Compound  Symmetry  Case  Method  me* [mₑ]
ordered Mg0.6Zn0.4O  C2/m, No. 12  -3% axial strain in the [001] direction  PBE  0.29